Simulation summary

r²SCAN+U run on fredrikssonite (Mg2MnO2(BO3)) finished: quadrupole coupling size (B) = 2.73 MHz, highest NQR line (B) = 1.37 MHz
r²SCAN run on Ba2 Si1 Zn5 (Cmcm, #63) finished: mean Bader charge (Ba) = 1.17 e, mean Bader charge (Zn) = -0.27 e, mean Bader charge (Si) = -1.02 e
r²SCAN run on ScZnAlSn (Pmmm) finished: nearest neighbours (Sc–Al) = 2.97 Å, nearest neighbours (Zn–Sn) = 2.97 Å
r²SCAN run on FeZnAl2 (P4/mmm) finished: electrons per atom (filled shells, Fe 3d) = 7.1, band centre from the Fermi level (filled shells, Fe 3d) = -1.99 eV, electrons per atom (filled shells, Zn 3d) = 9.9, band centre from the Fermi level (filled shells, Zn 3d) = -8.23 eV, electrons per atom (filled shells, Al 3p) = 2.6, band centre from the Fermi level (filled shells, Al 3p) = -4.50 eV
r²SCAN run on Fe1 La1 Rh1 Si2 (I-4m2, #119) finished: bulk modulus = 110 GPa
r²SCAN run on Ag2 In1 Pt1 Sc4 (R-3m, #166) finished: formation energy = -0.64 eV per atom
r²SCAN run on Ni2 Si1 Sr1 (P63/mmc, #194) finished: plasma frequency = 5.41 eV, rms Fermi velocity = 6.10 ×10⁵ m/s, resistivity times mean free path = 10.7 ×10⁻¹⁶ Ω m², lowest plasma frequency = 1.49 eV, highest plasma frequency = 6.54 eV, resistivity times mean free path along best axis = 7.40 ×10⁻¹⁶ Ω m²
r²SCAN run on Ni1 Sc1 Si2 Zr1 (C2/m, #12) finished: computed band gap = 0.00 eV